Computed values

Tungsten diffusion via vacancies in cubic NiAl [Pm3̄m, No. 221] (on the Al sublattice, in a pair with one Al vacancy) was studied in DFT-r2SCAN, where its tungsten Bader net charge in the minimum-energy state equals 0.54 e, its magnetic moment of W in the lowest-energy state equals 0.0 μ_B, its defect relaxation volume in the ground state equals -2.0 Å³, its shortest W-Ni distance in the lowest-energy state equals 2.45 angstrom and its shortest W-Al distance in the lowest-energy state equals 2.90 angstrom. the gas-phase oxidative addition Pt(acac)2 + Si2H6 → Pt(SiH3)2(acac)2 (acac: acetylacetonate) was studied in PW6B95-D3(BJ)//ωB97X-D3(BJ) (remark: the same calculation in ωB97M-V missed its lab check on activation energies), where its activation enthalpy ΔH‡ at 298 K for the singlet pathway from isolated reactants equals 101.6 kJ/mol.